Calculations on orthorhombic La2Sc2O5 (Imma) with Boltzmann transport at a constant relaxation time (r²SCAN's bands fitted to HSE06's, with spin-orbit coupling) yield a maximum n-type power factor at room temperature (τ = 10 fs) of 8.4 μW/(cm K²), a doping-optimised n-type power factor along the most favourable axis at room temperature for a 10 fs scattering time of 17.9 μW/(cm K²), a peak thermoelectric power factor (PF) for holes at room temperature with a constant relaxation time of 10 fs of 6.6 μW/(cm K²), a p-type PF_max (best axis, 300 K, τ = 10 fs) of 16.1 μW/(cm K²), an undoped Seebeck coefficient at room temperature of 36 μV K⁻¹ and an electron m*_cond at n = 10²⁰ cm⁻³ and 300 K of 0.49 m₀. With Boltzmann transport at a constant relaxation time (r²SCAN's bands fitted to HSE06's, with spin-orbit coupling), we obtain for Hf4Te3Se5 (R3m) a maximum n-type power factor at room temperature (τ = 10 fs) of 4.0 μW/(cm K²), a doping-optimised n-type power factor along the most favourable axis at room temperature for a 10 fs scattering time of 4.4 μW/(cm K²), a peak thermoelectric power factor (PF) for holes at room temperature with a constant relaxation time of 10 fs of 1.9 μW/(cm K²), a p-type PF_max (best axis, 300 K, τ = 10 fs) of 2.2 μW/(cm K²), an undoped Seebeck coefficient at room temperature of 2 μV K⁻¹ and an electron m*_cond at n = 10²⁰ cm⁻³ and 300 K of 0.38 m₀. Calculations on WC-type hafnium monosulfide with Boltzmann transport at a constant relaxation time (r²SCAN's bands fitted to HSE06's, with spin-orbit coupling) yield a maximum n-type power factor at room temperature (τ = 10 fs) of 17.3 μW/(cm K²), a doping-optimised n-type power factor along the most favourable axis at room temperature for a 10 fs scattering time of 18.2 μW/(cm K²), an undoped Seebeck coefficient at room temperature of 38 μV K⁻¹, an electron m*_cond at n = 10²⁰ cm⁻³ and 300 K of 0.69 m₀, an n-type Seebeck coefficient S (CRTA, n = 10²⁰ cm⁻³, T = 300 K) of -96 μV K⁻¹ and an inertial (conductivity) effective mass at room temperature with 10²⁰ holes/cm³ of 0.17 m₀. Calculations on hexagonal HfSe (P-6m2) with Boltzmann transport at a constant relaxation time (r²SCAN's bands fitted to HSE06's, with spin-orbit coupling) yield a maximum n-type power factor at room temperature (τ = 10 fs) of 26.0 μW/(cm K²), a doping-optimised n-type power factor along the most favourable axis at room temperature for a 10 fs scattering time of 30.2 μW/(cm K²), an undoped Seebeck coefficient at room temperature of 12 μV K⁻¹, an electron m*_cond at n = 10²⁰ cm⁻³ and 300 K of 0.37 m₀, an n-type Seebeck coefficient S (CRTA, n = 10²⁰ cm⁻³, T = 300 K) of -104 μV K⁻¹ and an inertial (conductivity) effective mass at room temperature with 10²⁰ holes/cm³ of 0.17 m₀. Calculations on cubic AgAt (silver astatide) (F-43m) with Boltzmann transport at a constant relaxation time (r²SCAN's bands fitted to HSE06's, with spin-orbit coupling) yield a maximum n-type power factor at room temperature (τ = 10 fs) of 1.0 μW/(cm K²), a doping-optimised n-type power factor along the most favourable axis at room temperature for a 10 fs scattering time of 1.0 μW/(cm K²), a peak thermoelectric power factor (PF) for holes at room temperature with a constant relaxation time of 10 fs of 5.4 μW/(cm K²), a p-type PF_max (best axis, 300 K, τ = 10 fs) of 5.4 μW/(cm K²), an inertial (conductivity) effective mass at room temperature with 10²⁰ holes/cm³ of 0.60 m₀ and a thermopower at room temperature for hole doping of 10²⁰ cm⁻³ within the constant scattering time approximation of 105 μV K⁻¹. With Boltzmann transport at a constant relaxation time (r²SCAN's bands fitted to HSE06's, with spin-orbit coupling), we obtain for tetragonal Ag2HgSnTe4 (I-4) a maximum n-type power factor at room temperature (τ = 10 fs) of 0.7 μW/(cm K²), a doping-optimised n-type power factor along the most favourable axis at room temperature for a 10 fs scattering time of 0.7 μW/(cm K²), a peak thermoelectric power factor (PF) for holes at room temperature with a constant relaxation time of 10 fs of 4.7 μW/(cm K²), a p-type PF_max (best axis, 300 K, τ = 10 fs) of 4.7 μW/(cm K²), an electron m*_cond at n = 10²⁰ cm⁻³ and 300 K of 0.26 m₀ and an n-type Seebeck coefficient S (CRTA, n = 10²⁰ cm⁻³, T = 300 K) of -51 μV K⁻¹.